Simulation summary

copper (Cu) (space group Fm-3m), pair of substitutional tantalum (replacing copper) and interstitial nitrogen atoms, supercell, N_sites = 108 | PBEsol on rescaled r²SCAN geometries (remark: not checked against measurements; only an order of magnitude, with no vibrational entropy) | log10 of the equilibrium association constant K = [XY]/([X][Y]) in dilute solution at 100 °C (pair and free-solute concentrations per host atom): 18.2 | log10 of the equilibrium association constant K = [XY]/([X][Y]) in dilute solution at 400 °C (pair and free-solute concentrations per host atom): 10.4
P42/nmc Hf0.5Zr0.5O2 containing 3.12 cation% Y, 3.12 cation% Gd and compensating vacancies on 1.56% of O sites, fully relaxed Hf15Zr15YGdO63 supercell, one special quasi-random structure | r²SCAN+rVV10 (remark: this method missed its lab check) | energy relative to the polar orthorhombic Pca2_1 phase: 20.0 meV per formula unit
4-layer MoSe2 with AbA BaB AbA BaB stacking, atomic planes listed from the bottom, A/B/C for anions and a/b/c for cations | DFT-LDA (remark: not checked against measurements) | lattice constant (fixed at the monolayer value): 3.244 Å | ΔV (top vacuum − bottom vacuum): 0.0 mV | P_2D (out of plane, positive upward): 0.000 pC/m
dissociation of adsorbed CH3NC into adsorbed CH2NC and H on Ir(111) | RPBE//rev-vdW-DF2 (remark: not checked against measurements) | surface reaction energy ΔE, each adsorbate in its own cell: 0.46 eV
In-P bond breaking by HF(aq) in InP modeled as an In(OH)2(H2O)-PH2 cluster, with 3 extra explicit water molecules and 1 M etchant, route where the new group first attaches to the metal | ωB97M-V/C-PCM//B3LYP-D4 (remark: this method missed its lab check; the metal has fewer neighbors than in many solids, so may react far more easily than its film; the metal may hold too few waters; ωB97M-V's barriers on metals are below measured ones) | effective activation Gibbs energy at 25 °C (maximum rise above the lowest preceding minimum, reactants and off-path minima included): 92.6 kJ mol⁻¹ | base-10 logarithm of the per-bond Eyring rate in s⁻¹ at 25 °C and an etchant concentration of 1 mol L⁻¹: -3.4
amorphous indium gallium oxide with an atomic In:Ga ratio of 2:1, In atom (bonded to 6 O; 3.63 Å from the defect) at interstitial H (charge +1; as a hydroxyl; nearest metals Ga at 2.4 Å, In at 2.4 Å, Ga at 2.6 Å, Ga at 2.6 Å and In at 2.8 Å) | LAK on r²SCAN geometries (remark: such values missed their lab check, which had only other elements; a learned potential made the glass; includes a lasting rearrangement of the glass) | ¹¹⁵In quadrupolar coupling constant C_Q: 191 MHz
dissociation step *CH2NH2 → *CH2 + *NH2 on the (110) facet of Mo | optB88-vdW//rev-vdW-DF2 (remark: the same calculation in rev-vdW-DF2 missed its lab check) | activation energy from the adsorbed reactant: 0.80 eV
solid Fe(C4H6)(CO)3 (C4H6 has SMILES C=CC=C), molecular crystal, space group P212121 | rev-vdW-DF2 (remark: this method missed its lab check on differences between like compounds; probably too high, as the crystal has no thermal expansion or disorder) | subl. entropy (298 K, 1 bar): 190 J/(mol K)
amorphous Si3N4, surface groups: 4.3 NH2/nm² + 4.3 NH/nm², reaction N-H* + SiH(NMe2)3 → N-SiH(NMe2)2* + HNMe2 (SiH(NMe2)3 = tris(dimethylamino)silane), surface cell area 1.16 nm² | HSE06-D3(BJ)//r²SCAN+rVV10 (remark: r2SCAN+rVV10 missed its lab check on barriers; its edge-sharing tetrahedra may be unusually reactive; one patch of a glass that a learned potential made; the adsorbed and transition states count from slightly different forms of the surface; the slab has a lower form) | transition-state energy relative to the adsorbed state: 1.32 eV
c-silicon, complex formed by a substitutional As impurity and an interstitial F atom (As_Si–F_i), charge 0, atom: Si with 1 F at 1.78 Å, 3 Si at 2.37 Å and 1 As at 2.63 Å, 1.8 Å from the defect | HSE06 ΔSCF on r²SCAN geometries (remark: such values missed their lab check; one k-point can split like atoms by about 0.3 eV; the frozen core may make Si's shifts 10 to 20% too large) | change in silicon 2p binding energy from its perfect-crystal value: 0.68 eV
amorphous indium zinc oxide with an atomic In:Zn ratio of 1:3, In atom (bonded to 6 O at 2.18 to 2.31 Å), pristine, quenched model 1 | r²SCAN with semicore states (remark: such values missed their lab check, which had only other elements; a learned potential made the glass) | ¹¹⁵In quadrupolar coupling constant C_Q: 161 MHz
CF4 on hydroxylated monoclinic ZrO2(-111) with 4.5 bridging OH per nm², molecular adsorption, coverage 0.75 nm⁻² | rev-vdW-DF2//r²SCAN+rVV10 (remark: not checked against measurements) | adsorption energy, defined as E(adsorbate/surface) − E(surface) − E(free adsorbate): -0.24 eV
gas-phase dissociative ionization e⁻ + AlH(OiPr) → AlH + OiPr⁺ (rearranged) + 2 e⁻ | B2GP-PLYP-D3(BJ)//ωB97X-D3(BJ) (remark: not checked against measurements) | thermodynamic energy threshold E_thr at 0 K: 9.18 eV
reaction Rh(acac)(CO)2* → Rh(CO)2* + acac* on Rh(111) precovered with 23.5 B per nm², 1.57 nm² cell, acac: acetylacetonate | rev-vdW-DF2 (remark: this method missed its lab check on clean surfaces' barriers; the layer has a lower arrangement that the search missed; the saddle has no imaginary mode on a rigid slab; the surface itself rearranges; the search may have missed a lower arrangement of the layer; it binds differently on the clean surface) | transition-state destabilisation relative to the clean surface, both energies referenced to the gas (positive = less stable): 0.65 eV
Hf0.5Zr0.5O2 (polar orthorhombic Pca2₁) doped with Yb on 6.25% of the cation sublattice and charge-balanced by vacancies on 1.56% of O sites, fully relaxed, one Hf15Zr15Yb2O63 SQS, uniform switching through the tetragonal P4_2/nmc structure | HSE06 on r²SCAN+rVV10 geometries (remark: 4f levels left out) | calculated Eg (at the transition state): 5.36 eV
perovskite SrHfO3, (110) film at -2% biaxial strain, space group Pnma, pseudocubic axes a ≤ b | DFT-LDA (remark: not checked against measurements) | length of lattice vector a: 4.035 Å | b-axis length: 4.035 Å | cell length c: 3.956 Å | V per formula unit: 64.35 Å^3 | mean interoctahedral B–X–B bond angle: 154.3 ° | largest deviation of α, β or γ from 90°: 2.2 °
clean Si(001)-2×1, strained by −3.0% in its plane, reaction Pb (adatom) + Si (top layer) → Pb (top layer) + Si (adatom) (an adatom's exchange into the top layer), 2.22 nm² cell | r²SCAN+rVV10 (remark: not checked against measurements; a structure isn't fully relaxed) | forward activation energy: 1.41 eV | backward reaction barrier: 0.99 eV
nickel monosilicide (NiSi) (space group Pnma), freestanding nanowire (growth direction [001], diameter 1.26 nm), Ni29Si29 per period, 58 atoms in total | RPBE on rescaled r²SCAN geometries (remark: not checked against measurements; partly reconstructed from the ideal cut) | formation energy per atom relative to the parent bulk crystal at 0 K: 0.398 eV/atom | surface excess energy based on nominal area at 0 K: 1.63 J m⁻²
clean (0001) facet of Ru, reaction [C2F3O2]* + Hf(NMe2)4 → NMe2* + [C2F3O2]Hf(NMe2)3* (Hf(NMe2)4 = tetrakis(dimethylamido)hafnium) at a full inhibitor layer of CF3COOH (bound by CF3COOH → C2O2F3* + ½ H2; 6.3 per nm²), less one molecule per cell,, surface cell area 1.57 nm² | optB88-vdW//r²SCAN+rVV10 (remark: not checked against measurements) | reaction energy before product desorption, relative to the separated reactants: -1.59 eV
atomic B on the Al-terminated θ-CuAl2(001) surface, boron coverage of 1.4 nm⁻², most stable position | rev-vdW-DF2 (remark: this method missed its lab check on pure metals) | energy of adsorption per boron atom from BH3 gas with 3/2 H2 gas given off (negative for an exothermic process): -0.15 eV
cubic diamond (carbon), interstitial Al atom (Al_i), at the global minimum of its migration energy profile | HSE06 hybrid DFT (remark: the same calculation in r2SCAN missed its lab check) | relaxation volume ΔV_rel of the +3 charge state, Fermi energy at the valence band edge: 14.1 Å^3 | relaxation volume ΔV_rel of the +3 charge state, Fermi energy at the conduction band edge: 16.7 Å^3
Sn_Nb defect at the (11-20) 180° domain wall in R3c LiNbO3, Y wall, defect charged -1, at (0, 0, 0) of the rhombohedral cell of the unpolarized parent, 82 Å² of wall for each defect | LDA on r²SCAN+rVV10 geometries (remark: not checked against measurements; uncorrected for its images' field, which can attract the wall) | binding energy of the defect to the domain wall, positive for attraction: 0.098 eV | absolute domain-to-domain energy difference of the defect: 0.003 eV
HfO2 (polar orthorhombic Pca2₁) doped with Er on 6.25% of the cation sublattice and charge-balanced by vacancies on 1.56% of O sites, (111) film, in-plane biaxial strain -2%, a single quasi-random Hf30Er2O63 configuration | r²SCAN+rVV10 | mean Born effective charge on Er atoms: 3.92 e | mean Born effective charge on Hf atoms: 5.17 e | mean Born effective charge on O atoms: -2.59 e
amorphous Ga-Zn oxide (Ga:Zn = 1:1), O atom (bonded to 1 Ga and 3 Zn at 1.87 to 2.09 Å), defect-free, quenched sample 1 | HSE06 on r²SCAN geometries (remark: such values missed their lab check; a learned potential made the glass) | ¹⁷O QCC (C_Q): -3.74 MHz
aqueous oxidation of the Si-B bond of SiH2(OH)-BH3⁻ (a cluster model of boron-doped silicon) by peracetic acid, 3 extra explicit waters, c(etchant) = 1 mol/L, oxidation in one step | ωB97M-V/SMD//B3LYP-D4 (remark: this method missed its lab check) | electronic energy of the pre-reaction complex with respect to the separated reactants: -38.2 kJ mol⁻¹ | electronic energy of the transition state relative to the separated reactants (Si-O forms, B-O forms, Si-B breaks and O-O breaks): 47.7 kJ/mol | electronic energy ΔE of the product complex referenced to the free reactants: -548.8 kJ mol⁻¹
w-aluminum nitride, As at the N position (As_N), charge +1, spin 1/2, about C3v symmetry, nucleus: N with 4 Al at 1.85 to 1.90 Å, 3.1 Å from the atom with the most spin, mean of 3 alike | HSE06 hybrid DFT | p-projected spin magnetization within the atom's PAW sphere: 0.047 electrons
uncovered (110) face of tungsten, C atom (in C6H15O3Si; bonded to 2 H, O and C; C-O 1.43 Å, C-C 1.51 Å) of reacted Si(OEt)4 (split into C6H15O3Si (on W) and C2H5O (on W)), surface coverage 0.88 nm⁻² | r²SCAN ΔSCF on r²SCAN+rVV10 geometries (remark: not checked against measurements; other products may be lower; the hole is probably overscreened in this small cell) | core-level C 1s binding-energy shift (relative to C bonded to 2 H, O and C in gaseous Si(OEt)4, after adding the adsorbate-free surface's work function): -0.59 eV | final-state (screening) part of the C 1s shift (relative to C bonded to 2 H, O and C in gaseous Si(OEt)4, after adding the adsorbate-free surface's work function): -1.78 eV
elementary step NH3(ads) + Br(ads) → NH2(ads) + HBr(ads) on tetragonal MoSi2(112) with Si termination | r²SCAN+rVV10//rev-vdW-DF2 (remark: not checked against measurements) | surface reaction energy ΔE, each adsorbate in its own cell: 1.34 eV
ZrO2 (polar orthorhombic Pca2₁) doped with Gd on 6.25% of the cation sublattice and charge-balanced by vacancies on 1.56% of O sites, (001) film, -2% biaxial strain, Zr30Gd2O63 SQS cell, homogeneous polarization switching via Pbcm with O crossing the cation planes | r²SCAN+rVV10 | mean anion shift relative to the cation sublattice: 0.744 Å | effective charge of an anion over its travel: -1.95 e
interstitial H in amorphous In-Zn oxide (In:Zn = 5:1), 174-atom sample no. 5, Fermi level at the conduction band minimum, against ½H2 | DD-PBE0 (remark: a learned potential made the glass; the activation energy is too high, to judge by measurements) | formation energy of the most stable site plus percolation barrier for migration, charge +1: 0.04 eV
Al(CH3)3 on Al/Ni-terminated NiAl(110) with preadsorbed acac (2.4 nm⁻²), 1.64 nm² cell, acac: acetylacetonate | rev-vdW-DF2 | q_ads (Bader): -0.17 e | adsorption-induced work function change: 0.08 eV | ω_max of the adsorbate (harmonic): 3031 1/cm
pair of neutral Br and I atoms in vacuum, lowest-energy electronic solution found, vs. two non-interacting atoms | scalar-relativistic ωB97M-V (remark: not checked against measurements) | two-body interaction energy at 2.2 Å separation: -1.320 eV | two-body interaction energy at 2.4 Å separation: -2.009 eV